Computed values

amorphous SiO2 with 4.1 OH per nm², C atom (in a molecule with no bond to the surface; bonded to 3 H and C; 0.7 Å below the adsorbate-free surface's top heavy atom; one of 2 alike) of intact adsorbed (3-aminopropyl)triethoxysilane, coverage 0.69 per nm² by HSE06 ΔSCF on r²SCAN+rVV10 geometries (remark: not checked against measurements; one small patch, and a learned potential made the glass; the surface is metastable, as it has a lower form) => core-level C 1s binding-energy shift (relative to C bonded to 3 H and C in gaseous APTES) -0.13 eV
bare monoclinic-phase HfO$_2$ (-111) substrate, C atom (in C3H7O; bonded to 3 H and C; one of 2 alike) of the adsorbed product of the step Ti(OiPr)4 → Ti(OiPr)3* + OiPr*, coverage 0.76 per nm² by r²SCAN ΔSCF on r²SCAN+rVV10 geometries (remark: not checked against measurements; the product may have lower forms) => core-level C 1s binding-energy shift (relative to C bonded to 3 H and C in gaseous Ti(OiPr)4) -0.59 eV, initial-state part of the C 1s shift (relative to C bonded to 3 H and C in gaseous Ti(OiPr)4) 0.37 eV, final-state (screening) part of the C 1s shift (relative to C bonded to 3 H and C in gaseous Ti(OiPr)4) -0.96 eV